Computed values

When an In atom (bonded to 5 O; 2.68 Å from the defect) at interstitial H (charge -1; as a hydroxyl; nearest metals Zn at 2.5 Å, In at 2.7 Å, In at 2.9 Å, In at 2.9 Å and In at 3.1 Å) in indium zinc oxide (amorphous, 5 In per 1 Zn) is calculated with r2SCAN (remark: such values missed their lab check, which had only other elements; a learned potential made the glass; it may ionize in a larger cell; metals trap two of the electrons, and in HSE06 such forms are almost never as stable as charge +1; includes a lasting rearrangement of the glass), the quadrupole coupling C_Q of ¹¹⁵In is 320 MHz and the field-gradient asymmetry η is 0.30.